Calculated properties

Task: estimate the HSE06 result for interstitial H in amorphous Ga-Zn oxide (Ga:Zn = 2:1) (mean over sites) (remark: a learned potential made the glass; not checked against measurements; leaves out levels buried in the valence band, so may be too shallow; some of its traps are shallow in r2SCAN, and may ionise in a larger cell).
Answer: filled Kohn-Sham defect level relative to the conduction band minimum (charge -1, as a hydroxyl beside two trapped electrons) -1.70 eV

Task: estimate the r2SCAN result for a single H atom trapped in an O vacancy in low-density amorphous InGaZnO<sub>4</sub> (5.53 g cm⁻³) (mean over sites) (remark: a learned potential made the glass; not checked against measurements; leaves out levels buried in the valence band, so may be too shallow; some of its traps are shallow in r2SCAN, and may ionise in a larger cell).
Answer: filled KS defect level referenced to the conduction-band minimum, charge -1 -0.43 eV